DFT results

Within PBEsol with a finer k-mesh on r²SCAN+rVV10 geometries, the WSi<sub>2</sub>(110)/wz-GaN(0001)/WSi<sub>2</sub>(110) stack in short circuit (8 cation planes thick, tetragonal WSi2 strained to fit the film, abrupt single-domain model) (remark: the same calculation in HSE06 missed its lab check; the electrode is strained by up to 6.1%; an electrode reconstructed; a band edge may be pinned at the Fermi level; in GaN, electron barriers came out too high and hole barriers too low) is found to have an electron barrier (interface that the polarization points away from) of 0.29 eV, an electron barrier (interface that the polarization points toward) of 1.11 eV, a hole barrier (interface that the polarization points away from) of 1.59 eV and a hole barrier (interface that the polarization points toward) of 0.78 eV.
Within r²SCAN, H interstitial in amorphous In-Ga-Zn-O (In:Ga:Zn = 1:3:2) (remark: a learned potential made the glass; not checked against measurements; some of its traps are shallow in r2SCAN, and may ionise in a larger cell) is found to have a standard deviation over sites of the energy as a hydroxyl beside two trapped electrons less that as a hydride (charge -1) of 0.35 eV.
Within B2GP-PLYP-D3(BJ)//ωB97X-D3(BJ), the polar dissociation of an isolated RuF(CO) molecule to Ru(CO)⁺ and F⁻ by electron impact (remark: not checked against measurements) is found to have a thermochemical threshold energy at 0 K of 8.54 eV.
C<sub>Si</sub> in β-silicon nitride (charge -1, spin 1/2, about C1 symmetry, nucleus: Si with 4 N at 1.72 to 1.75 Å, 2.72 Å from the atom with the most spin) was studied in PBEsol on HSE06 geometries (remark: this charge is never the stable one), where its net spin on the atom (in its Voronoi cell) equals 0.014 electrons.
a single K atom inserted into an amorphous SiN:H network with 20 at.% H (charge +1, mean over cells) was studied in PBEsol on r²SCAN geometries (remark: not checked against measurements; the glass is a bond-switching model; the guest binds to a flaw of the glass in some cells), where its barrier to migrate 10 Å from its lowest site equals 1.86 eV.
The reaction HfI4 → HfI3* + I* on bare Co(0001) (0.84 nm² cell, gas at 10 Pa) was studied in transition-state theory on optB88-vdW//r²SCAN+rVV10 (remark: r2SCAN+rVV10 missed its lab check on sticking probabilities; the product can fall back, so it assumes a further step that takes 1 s), where its log10 of the net rate per site in s⁻¹, ignoring competing reactions (150 °C) equals -1.2, its log10 of the net rate per site in s⁻¹, ignoring competing reactions (250 °C) equals -1.0, its log10 of the net rate per site in s⁻¹, ignoring competing reactions (350 °C) equals -0.8 and its log10 of the net rate per site in s⁻¹, ignoring competing reactions (450 °C) equals -0.7.
Within rev-vdW-DF2, the bond-breaking step that turns adsorbed SiH<sub>2</sub>F into adsorbed SiH<sub>2</sub> plus fluorine adatom on Co/Si-terminated CoSi(100) is found to have a F-Si distance in the transition state (breaking bond) of 2.08 Å, a magnitude of the transition state's imaginary frequency (rigid slab) of 163 cm-1, a net Bader charge on the adsorbate in the transition state of -0.37 e and a zero-point correction to the forward barrier of -0.04 eV.
An O atom (bonded to 4 Zn; 2.95 Å from the defect) at an O vacancy holding one H (charge -1; as H on metal; the missing O was bonded to 2 In and 2 Zn; nearest metals In at 1.6 Å, In at 1.9 Å, In at 2.5 Å, Zn at 2.5 Å and Zn at 2.8 Å) in amorphous In-Ga-Zn oxide (In:Ga:Zn = 5:1:6) was studied in r²SCAN (remark: such values missed their lab check; a learned potential made the glass; it may ionize in a larger cell; metals trap two of the electrons, and in HSE06 such forms are almost never as stable as charge +1; includes a lasting rearrangement of the glass), where its quadrupole coupling C_Q of ¹⁷O equals -3.76 MHz and its field-gradient asymmetry η equals 0.57.